## InGaZnO<sub>4</sub> (amorphous, low density, 5.24 g/cm³), O atom (bonded to 2 In and 1 Zn; to 2 In and 2 Zn without the defect; 3.76 Å from the defect) at interstitial H (charge -1; as a hydroxyl; nearest metals Zn at 2.4 Å, Zn at 2.4 Å, Ga at 2.7 Å, In at 3.0 Å and Zn at 3.4 Å)
DFT (r2SCAN) results
remark: not checked against measurements; a learned potential made the glass; metals trap two of the electrons, and in HSE06 such forms are almost never as stable as charge +1; includes a lasting rearrangement of the glass; without the cell's charged background, about 0.2 eV higher per unit of positive charge; with the core hole its sign may differ
initial-state O 1s binding-energy shift (relative to its element's mean in the defect-free film): -0.46 eV
initial-state O 1s binding-energy shift (relative to the same atom without the defect): -0.40 eV

## a-InGaZnO (In:Ga:Zn = 3:2:1), O atom (bonded to 2 In and 1 Ga; 3.08 Å from the defect) at an O vacancy holding two H (charge +2; as one H on metal and a hydroxyl; the missing O was bonded to 2 In, 1 Ga and 1 Zn; nearest metals Ga at 1.9 Å, Zn at 2.4 Å, In at 2.7 Å, In at 3.0 Å and In at 3.7 Å)
DFT (r2SCAN) results
remark: not checked against measurements; a learned potential made the glass; without the cell's charged background, about 0.2 eV higher per unit of positive charge; with the core hole its sign may differ
initial-state O 1s binding-energy shift (relative to its element's mean in the defect-free film): 0.45 eV
initial-state O 1s binding-energy shift (relative to the same atom without the defect): 0.31 eV